[r²SCAN] substitutional C at a Si site of the coincidence interface joining Si-terminated NiSi2(111) to Ti-terminated TiN(111), one solute atom per 0.88 nm², matched at 7:12 surface cells, rotated by 10.9°, TiN strained by -2.8% and -2.8% (remark: not checked against measurements; an idealized interface, with no sites tried inside the TiN; the conductor would break within itself first): free-surface segregation energy from its most stable form, off the lattice sites beside an empty Si site, in bulk NiSi2 (negative if bound) (solute on the NiSi2 fracture surface) = -0.24 eV